First-principles data

crystal  system  functional  remark  ΔE_ads prior to reaction (< 0 when bound) [eV]  energy of the separated products relative to the separated reactants [eV]  energy of the adsorbed products relative to the separated reactants [eV]  desorption energy E_des of the volatile product [eV]
α-cristobalite SiO₂ cut along the (101) plane and hydroxylated to 4.9 Q³ Si–OH groups per nm²  etch step (*O)SiF(CH3)2 + HF(g) → *OH + SiF2(CH3)2(g) (HF breaking the last Si-O back bond), periodic slab with a lateral area of 1.63 nm²  HSE06-D3(BJ)//r2SCAN+rVV10 with a CCSD(T) cluster correction  not checked against measurements  -0.62  0.06  -0.43  0.49